## clean ruthenium (0001) versus OH-terminated amorphous HfO2 (6.7 OH/nm²), initial uptake of tetrakis(tert-butoxo)hafnium after the inhibitor trimethoxy(propyl)silane (100 Pa; a layer with a one-molecule gap in each cell wherever it stays), at 10 Pa precursor
transition-state theory on optB88-vdW//r2SCAN+rVV10 (no better than guessing on published processes) results
remark: r2SCAN+rVV10 missed its lab check on sticking probabilities; first steps on ideal surfaces, not a film's selectivity; one patch of a glass that a learned potential made; the limits are for a further step that takes 1 s or no time; this approach missed its lab check on selectivity; uptake on Ru(0001) may be too high
lower limit of log10 of the uptake-rate ratio Ru(0001)/HfO2 at 150 °C: -0.1
upper bound for the uptake rate on Ru(0001) relative to that on HfO2, as log10, at 150 °C: 6.7